Simulation summary

We ran r²SCAN on InGaZnO4 (R3m) with W on 4% of the Ga sites (4.9×10²⁰ cm⁻³) (crystal with Ga and Zn in separate layers, periodic array of neutral dopants, at the undoped r2SCAN lattice, site symmetry 3m) (remark: not checked against measurements; another form is close in energy, and other methods may prefer it) and found that its mean nearest-neighbor distance of W is 1.984 Å, its shortest nearest-neighbor distance of W is 1.928 Å, its longest nearest-neighbor distance of W is 2.080 Å, its displacement of W from the lattice site is 0.00 Å, its magnetic moment per dopant is 2.01 μB and its mean nearest-neighbor distance of the replaced atom in the undoped host is 1.932 Å.